Computed values

the reaction SiH2Cl2* → SiH2Cl* + Cl* on Si-terminated PtSi(011) (axes b < a < c) precovered with 4.4 PF3 per nm², 1.58 nm² cell / rev-vdW-DF2 (remark: the layer has a lower arrangement that the search missed; the surface itself rearranges; the layer rearranges into a higher form than its reference, and a lower one may exist; the search may have missed a lower arrangement of the layer) / Si-Cl distance in the transition state (breaking bond): 2.34 Å / magnitude of the transition state's imaginary frequency (rigid slab): 118 cm-1 / net Bader charge on the adsorbate in the transition state: -0.17 e / zero-point correction to the forward barrier: -0.02 eV
SiH3Cl* → SiH3* + Cl* elementary reaction on Si-terminated IrSi ((011) facet, axes b < a < c) with an F precoverage of 5.1 per nm², surface cell area 1.57 nm² / rev-vdW-DF2 / Si-Cl distance in the transition state (breaking bond): 2.59 Å / magnitude of the transition state's imaginary frequency (rigid slab): 135 cm-1 / net Bader charge on the adsorbate in the transition state: 0.09 e / zero-point correction to the forward barrier: 0.01 eV